First-principles data

Within r²SCAN, Si substituting for Ga (site 2 of 3) in GaAlSb2 (Pm) (1 in 6) is found to have a cell length a of 7.563 Å, a unit-cell parameter b of 4.376 Å, a c of 10.65 Å, a mean dopant–neighbour distance over the 4 closest atoms of 2.655 Å and a volume change per atom of 0.549 %.